| compound | space group | case | method | remark | result |
|---|---|---|---|---|---|
| NaFeP | P4/nmm | (101) surface, 9.8 Å film | HSE06 hybrid DFT | - | net spin moment 1.0 μB per atom |
| Co2AsO4Cl | No. 11 | molybdenum-on-arsenic substitution (MoAs), on 1 of 4 sublattice sites | vdW-DF-cx | - | net spin magnetic moment per cell 23 μB; largest atomic spin magnetic moment 2.512 μB |
| Hg2SnGeAs4 | No. 82 | gallium-on-mercury substitution (GaHg) (site 1 of 2), on 1 of 8 sublattice sites | DFT (PBEsol) | - | a-axis length 6.019 Å; c-axis length 11.69 Å; ⟨d⟩ from the doped site to its 4 NNs 2.509 Å; change in average atomic volume -0.493 % |
| Ir-Rh-Ni compound IrRhNi2 | No. 119 | (100) slab, t_film = 5.4 Å | HSE06 hybrid DFT | doubtful: it includes the strain energy of another functional's geometry | surface energy γ 2.7 J/m² |
| Ta-Pd compound TaPd2 | No. 71 | - | DFT (PBEsol) | - | formation energy from the elements -0.5 eV/atom |
| Pt-Cu compound Pt4Cu3 | No. 146 | palladium-on-platinum substitution (PdPt) (site 1 of 2), on 1 of 16 sublattice sites | HSE06 hybrid DFT | - | substitution energy 0.0 eV |
| NiSiO3 | C2/c | - | DFT (PBEsol) | - | lowest zone-center optical phonon frequency (negative if imaginary) 94.50 cm-1 |
| RhNi3Al4 | P4/mmm | (110) surface, 4.1 Å film | r2SCAN meta-GGA | - | surface energy γ 1.9 J/m² |
| ScPt2Ag | I4/mmm | Cu substituting for Ag, 1 in 8 | SG4 | - | near-Fermi-level density of states (DOS, window half-width ≈ 0.4 eV) 0.363 states/eV per atom |
| Nb4W2Mo3 | P-3m1 | - | HSE06 hybrid DFT | - | calculated VBM–CBM gap 0.0 eV |
| AgSbTe2 | No. 12 | (010) slab, t_film = 6.5 Å | r2SCAN meta-GGA | - | surface energy γ 0.4 J/m² |
| Cr-Al compound Cr2Al | No. 164 | (10-10) slab, t_film = 14.1 Å | HISS | - | near-Fermi-level density of states (DOS, window half-width ≈ 0.2 eV) 0.469 states/eV per atom |